With r2SCAN+U, we obtain for monoclinic Bi2MnScO6 (space group C2/c) an electrons per atom (filled shells, Sc 3d) of 1.2, a band centre from the valence band top (filled shells, Sc 3d) of -3.34 eV, an electrons per atom (filled shells, O 2p) of 5.0 and a band centre from the valence band top (filled shells, O 2p) of -2.85 eV. With r²SCAN, we obtain for NaAlO2 (space group Pna21) an electrons per atom (filled shells, Al 3p) of 0.7, a band centre from the valence band top (filled shells, Al 3p) of -2.65 eV, an electrons per atom (filled shells, O 2p) of 5.3 and a band centre from the valence band top (filled shells, O 2p) of -1.63 eV. Calculations on monoclinic Ba3Sn4Ge2 (space group C2/m) with r²SCAN yield an electrons per atom (filled shells, Ge 4s) of 1.6, a band centre from the Fermi level (filled shells, Ge 4s) of -8.62 eV, an electrons per atom (filled shells, Ge 4p) of 3.2 and a band centre from the Fermi level (filled shells, Ge 4p) of -2.88 eV. Calculations on Y4Cu2ZnAl (space group R-3m) with r²SCAN yield an electrons per atom (filled shells, Y 4d) of 2.2, a band centre from the Fermi level (filled shells, Y 4d) of -1.90 eV, an electrons per atom (filled shells, Cu 3d) of 9.7, a band centre from the Fermi level (filled shells, Cu 3d) of -2.97 eV, an electrons per atom (filled shells, Zn 3d) of 9.9 and a band centre from the Fermi level (filled shells, Zn 3d) of -7.26 eV.